First-principles data

When the reaction SiH2(NEt2)2 → SiH(NEt2)2* + H* (SiH2(NEt2)2 = bis(diethylamino)silane) at a full inhibitor layer of (dimethylamino)trimethylsilane (bound by SiMe3(NMe2) → SiC5H14N* + ½ H2; 2.0 per nm²), less one molecule per cell, on clean Mo(110) (surface cell area 1.54 nm², p = 10 Pa) is calculated with transition-state theory on r2SCAN+rVV10 (remark: not checked against measurements; with estimated vibrations), the Arrhenius activation energy E_a with the adsorbed state as initial state, T = 250 °C is 0.14 eV, the log10 of the pre-exponential factor for the reaction from the adsorbed state in s⁻¹ at 250 °C is 13.1, the log k (base 10, k in s⁻¹) for the surface reaction from the adsorbed state at 250 °C is 11.7, the log10 of the back-reaction rate constant in s⁻¹ at 250 °C is 9.2 and the log10 of the reaction probability at 250 °C is 0.0. When the reaction O-H* + WCl5 → O-WCl4* + HCl at a full inhibitor layer of acetylacetone (enol) (bound by Hacac + OH* → C5H7O2* + H2O; 3.6 per nm²), less one molecule per cell, on amorphous Al2O3 with 7.2 OH per nm² (1.11 nm² cell, gas at 10 Pa) is calculated with transition-state theory on r2SCAN+rVV10 (remark: not checked against measurements; from a constrained structure, not a true saddle; one patch of a glass that a learned potential made; the slab has a lower form; the top may be a constrained point on the way into the layer; with estimated vibrations), the Arrhenius activation energy E_a with the adsorbed state as initial state, T = 400 °C is 0.71 eV, the log10 of the pre-exponential factor for the reaction from the adsorbed state in s⁻¹ at 400 °C is 13.2, the log k (base 10, k in s⁻¹) for the surface reaction from the adsorbed state at 400 °C is 7.9 and the log10 of the reaction probability at 400 °C is -1.7. When the reaction RuO4 → RuO3* + O* (with further changes of bonds, opening one of the surface's Si-N bonds) on amorphous Si3N4 with 4.3 × 10¹⁴ F/cm² and 4.3 × 10¹⁴ NH/cm² (surface cell area 1.16 nm², p = 10 Pa) is calculated with transition-state theory on optB88-vdW//r2SCAN+rVV10 (remark: r2SCAN+rVV10 missed its lab check on sticking probabilities; a higher saddle may lie on the way; an unconfirmed saddle; an upper limit; its edge-sharing tetrahedra may be unusually reactive; one patch of a glass that a learned potential made; the slab has a lower form; with estimated vibrations), the Arrhenius activation energy E_a with the adsorbed state as initial state, T = 250 °C is 1.05 eV, the log k (base 10, k in s⁻¹) for the surface reaction from the adsorbed state at 250 °C is 1.0, the log10 of the back-reaction rate constant in s⁻¹ at 250 °C is -2.0 and the log10 of the reaction probability at 250 °C is -9.3. We ran transition-state theory on rev-vdW-DF2//r2SCAN+rVV10 on the reaction [C5H7O2]* + Ru(dmbd)(CO)3 → [C5H7O2]Ru(dmbd)(CO)2* + CO (Ru(dmbd)(CO)3 = tricarbonyl(2,3-dimethylbutadiene)ruthenium) at a full inhibitor layer of acetylacetone (enol) (bound by Hacac → C5H7O2* + ½ H2; 2.7 per nm²) on clean Cu(111) (surface cell area 1.48 nm², p = 10 Pa) (remark: not checked against measurements; with estimated vibrations) and found that its Arrhenius activation energy E_a with the adsorbed state as initial state, T = 250 °C is 2.03 eV, its log k (base 10, k in s⁻¹) for the surface reaction from the adsorbed state at 250 °C is -8.5, its log10 of the back-reaction rate constant in s⁻¹ at 250 °C is 10.9 and its log10 of the reaction probability at 250 °C is -23.7. We ran transition-state theory on rev-vdW-DF2//r2SCAN+rVV10 on the reaction Ru(PhEt)(Et-chd) → Ru(PhEt)* + Et-chd (Ru(PhEt)(Et-chd) = (1-ethyl-1,4-cyclohexadiene)(ethylbenzene)ruthenium) on amorphous SiO2 with a methylated surface, used as a model of SiOCH, having 2.8 Si-CH3 and 1.4 OH per square nanometer (surface cell area 1.45 nm², p = 10 Pa) (remark: this method missed its lab check on sticking probabilities; a lower path may exist; an upper limit; from a constrained structure, not a true saddle; one patch of a glass that a learned potential made; the slab may have a lower form; with estimated vibrations) and found that its Arrhenius activation energy E_a with the adsorbed state as initial state, T = 250 °C is 1.89 eV, its log k (base 10, k in s⁻¹) for the surface reaction from the adsorbed state at 250 °C is -6.2 and its log10 of the reaction probability at 250 °C is -18.3. When the reaction SiMe2(tBu)(NMe2) → SiMe2(tBu)* + NMe2* (SiMe2(tBu)(NMe2) = (tert-butyl)(dimethylamino)dimethylsilane) on clean TiN(100) (surface cell area 1.16 nm², p = 10 Pa) is calculated with transition-state theory on rev-vdW-DF2//r2SCAN+rVV10 (remark: this method missed its lab check on sticking probabilities), the Arrhenius activation energy E_a with the adsorbed state as initial state, T = 250 °C is 1.60 eV, the log k (base 10, k in s⁻¹) for the surface reaction from the adsorbed state at 250 °C is -2.4, the log10 of the back-reaction rate constant in s⁻¹ at 250 °C is 2.2 and the log10(forward TOF / s⁻¹) at 250 °C, without the back reaction is -10.5. We ran transition-state theory on optB88-vdW//r2SCAN+rVV10 on the reaction Mo(CO)6 → Mo(CO)5* + CO* at a full inhibitor layer of iodoethane (bound by EtI → C2H4* + I* + ½ H2; 2.7 per nm²) on clean W(110) (surface cell area 1.48 nm², p = 10 Pa) (remark: not checked against measurements; from a constrained structure, not a true saddle; the inhibitors move aside, over an unknown barrier; the top may be a constrained point on the way into the layer; with estimated vibrations) and found that its Arrhenius activation energy E_a with the adsorbed state as initial state, T = 250 °C is 0.61 eV, its log k (base 10, k in s⁻¹) for the surface reaction from the adsorbed state at 250 °C is 4.1, its log10 of the back-reaction rate constant in s⁻¹ at 250 °C is 0.7 and its log10(forward TOF / s⁻¹) at 250 °C, without the back reaction is -4.1. We ran transition-state theory on r2SCAN+rVV10 on the reaction HfCp(OMe)3 → C8H13HfO3* + H* (by C-H scission; HfCp(OMe)3 = (cyclopentadienyl)trimethoxohafnium) at a full inhibitor layer of butanethiol (bound by BuSH → C4H9S* + ½ H2; 5.7 per nm²), less one molecule per cell, on clean Ru(0001) (surface cell area 1.57 nm², p = 10 Pa) (remark: not checked against measurements; an unconfirmed saddle; with estimated vibrations) and found that its Arrhenius activation energy E_a with the adsorbed state as initial state, T = 250 °C is 1.18 eV, its log10 of the pre-exponential factor for the reaction from the adsorbed state in s⁻¹ at 250 °C is 8.4, its log k (base 10, k in s⁻¹) for the surface reaction from the adsorbed state at 250 °C is -3.0, its log10 of the back-reaction rate constant in s⁻¹ at 250 °C is 5.7 and its log10 of the reaction probability at 250 °C is -15.3. When the reaction N-H* + HfCp(OMe)3 → N-Hf(C5H5)(OMe)2* + MeOH (HfCp(OMe)3 = (cyclopentadienyl)trimethoxohafnium) on (3 NH2 + 1 NH3) per 4 top Al atoms on AlN(0001) (surface cell area 1.00 nm², p = 10 Pa) is calculated with transition-state theory on optB88-vdW//r2SCAN+rVV10 (remark: r2SCAN+rVV10 missed its lab check on sticking probabilities; a lower path may exist; the polar slab has an unscreened field), the Arrhenius activation energy E_a with the adsorbed state as initial state, T = 250 °C is 1.25 eV, the log k (base 10, k in s⁻¹) for the surface reaction from the adsorbed state at 250 °C is -0.9, the log10 of the back-reaction rate constant in s⁻¹ at 250 °C is 6.7 and the log10 of the reaction probability at 250 °C is -13.5. We ran transition-state theory on optB88-vdW//r2SCAN+rVV10 on the reaction O-H* + Ru(tmm)(CO)3 → O-Ru(CO)3(tmm·H)* (Ru(tmm)(CO)3 = tricarbonyl(trimethylenemethane)ruthenium) at a full inhibitor layer of trimethoxy(propyl)silane (bound by Si(nPr)(OMe)3 + H* → SiC5H13O2* + CH4O; 2.5 per nm²), less one molecule per cell, on amorphous HfO2 with 6.7×10¹⁴ OH/cm² (surface cell area 1.19 nm², p = 10 Pa) (remark: not checked against measurements; one patch of a glass that a learned potential made; with estimated vibrations) and found that its Arrhenius activation energy E_a with the adsorbed state as initial state, T = 250 °C is 1.30 eV, its log k (base 10, k in s⁻¹) for the surface reaction from the adsorbed state at 250 °C is -0.6 and its log10 of the reaction probability at 250 °C is -10.6. When the reaction O-H* + Ru(EtCp)2 → O-Ru(EtCp)* + EtCpH (Ru(EtCp)2 = bis(ethylcyclopentadienyl)ruthenium) at a full inhibitor layer of (dimethylamino)trimethylsilane (bound by SiMe3(NMe2) + H* → SiC3H9* + C2H7N; 2.5 per nm²) on disordered RuO2 layer on Ru(0001), with 3.8 OH per nm² (a model of ruthenium's native oxide) (1.57 nm² cell, gas at 10 Pa) is calculated with transition-state theory on optB88-vdW//r2SCAN+rVV10 (remark: not checked against measurements; a lower path may exist; a surface atom is drawn up, over an unknown barrier; an unconfirmed saddle; its electronic state is in doubt; one patch of a glass that a learned potential made; with estimated vibrations), the Arrhenius activation energy E_a with the adsorbed state as initial state, T = 250 °C is 3.11 eV, the log k (base 10, k in s⁻¹) for the surface reaction from the adsorbed state at 250 °C is -17.4, the log10 of the back-reaction rate constant in s⁻¹ at 250 °C is 5.4 and the log10 of the reaction probability at 250 °C is -27.6.